compound	system	theory	remark	potential energy V (zero for the slab at rest with the projectile far away) [eV]
substrate-free graphene	one impact of a neutral 50 eV Ar atom, 0° incidence along the surface normal, b = 1.10 Å and b = 1.11 Å for two top-layer C atoms, Ts = 0 K, when the projectile feels the largest force	PBEsol on r2SCAN geometries	not checked against measurements; one trajectory, not a mean	19.45
restructured model of amorphous Si3N4 containing NH2 and NH	one impact of a neutral 25 eV O atom, perpendicular impact, aimed 1.12 Å laterally from a N atom 4.2 Å beneath the top and 0.41 Å from a Si atom 5.2 Å beneath the top, 0 K slab, at the instant of greatest force on the projectile	PBEsol on r2SCAN geometries	not checked against measurements; one trajectory, not a mean; a learned potential made the glass	10.74
(101) surface of α-cristobalite (SiO2) with 4.9 F nm⁻²	one impact of a neutral 25 eV Ar atom, polar angle 0°, aim 0.1 Å from highest Si, trajectory clearing F at 1.3 Å above the top by 0.72 Å and Si at 0.1 Å below the top by 0.10 Å, T_slab = 0 K, at F_max on the projectile	DFT (r2SCAN)	not checked against measurements; one trajectory, not a mean	7.91
Si(111), with one H on each top Si atom, after 5.2 exchanges per nm² of H for Cl	one impact of a neutral 25 eV Ar atom, incident along the normal, on a line that passes 1.16 Å from Cl 2.0 Å above the top and 1.16 Å from Si 0.1 Å below the top, slab at 0 K, at the moment of the greatest force on the projectile	PBEsol on r2SCAN geometries	not checked against measurements; one trajectory, not a mean	7.45
pristine (100) facet of TiN	one impact of a neutral 50 eV Ar atom, incident at 75° from the normal, on a line that passes 1.24 Å from N at the top and 1.97 Å from Ti 0.2 Å below the top, slab at 0 K, at the moment of the greatest force on the projectile	DFT (r2SCAN)	not checked against measurements; one trajectory, not a mean	5.03
single-layer MoS2	one impact of a neutral 25 eV O atom, 0° incidence along the surface normal, b = 1.44 Å and b = 1.89 Å for two top-layer S atoms, Ts = 0 K, when the projectile feels the largest force	r2SCAN+rVV10 on r2SCAN geometries	not checked against measurements; one trajectory, not a mean	3.99
bare W(110)	one impact of a neutral 50 eV Ar atom, incident at 55° from the normal, on a line that passes 1.28 Å from W at the top and 1.59 Å from W at the top, slab at 0 K, at the moment of the greatest force on the projectile	r2SCAN+rVV10 on r2SCAN geometries	not checked against measurements; one trajectory, not a mean	13.58
aminated monoclinic HfO2(001), with 3.8 bridging NH2 and 3.8 bridging OH per nm², after adding 3.8 HF per nm²	one impact of a neutral 25 eV Ar atom, incident along the normal, on a line that passes 0.12 Å from F 0.3 Å above the top and 1.94 Å from Hf 0.8 Å below the top, slab at 0 K, at the moment of the greatest force on the projectile	DFT (r2SCAN)	not checked against measurements; one trajectory, not a mean	9.20
uncovered amorphous InGaZnO4 surface	one impact of a neutral 25 eV Ar atom, perpendicular impact, aimed 1.57 Å laterally from a Ga atom 1.9 Å beneath the top and 1.76 Å from an O atom 2.2 Å beneath the top, 0 K slab, at the instant of greatest force on the projectile	DFT (r2SCAN)	not checked against measurements; one trajectory, not a mean; a learned potential made the glass	5.12
substrate-free single-layer h-BN	one impact of a neutral 15 eV Ar atom, incident along the normal, aimed at a point 0.1 Å from the middle of the widest gap between the top atoms, on a line that passes 1.35 Å from N at the top and 1.38 Å from B at the top, slab at 0 K, at the moment of the greatest force on the projectile	RPBE on r2SCAN geometries	not checked against measurements; one trajectory, not a mean	9.22
Mo(110) without adsorbates	one impact of a neutral 5 eV Cl atom, 0 K slab, normal-incidence trajectory whose line lies 0.87 Å from one Mo at the top and 0.84 Å from another Mo 2.1 Å under the top, taken at the projectile's force maximum	PBEsol on r2SCAN geometries	not checked against measurements; one trajectory, not a mean	0.86
pristine (100) facet of MgO	one impact of a neutral 50 eV Ar atom, incident along the normal, on a line that passes 1.09 Å from O at the top and 1.11 Å from Mg at the top, slab at 0 K, at the moment of the greatest force on the projectile	RPBE on r2SCAN geometries	not checked against measurements; one trajectory, not a mean	20.06